Computed values

SrSc2S4 (Pnma), Mn on Sc's site, site 4c at 0.08 0.25 0.9, in the growth that favours it most by r²SCAN with HSE06 band edges → formation energy in the +1 charge state with the Fermi level at the valence band maximum -0.21 eV, formation energy in the 0 charge state with the Fermi level at the valence band maximum 0.54 eV
Ti4Mn3Fe (P4/mmm, #123) by r2SCAN → B/G 1.57
La2Pd2O5 (P4_2/m, #84), holes by HSE06 + SOC (remark: The holes are so heavy that they may hop rather than move in bands, which the calculation assumes) → thermopower S with 1e+18 carriers/cm³ at 300 K 720 μV/K, thermopower S with 1e+19 carriers/cm³ at 300 K 522 μV/K, thermopower S with 1e+20 carriers/cm³ at 300 K 324 μV/K, thermopower S with 1e+21 carriers/cm³ at 300 K 125 μV/K
AlN (F-43m), C on N's site by HSE06 → (3+/1+) defect level above the top of the valence band 0.16 eV, (3+/1+) defect level below the bottom of the conduction band 4.39 eV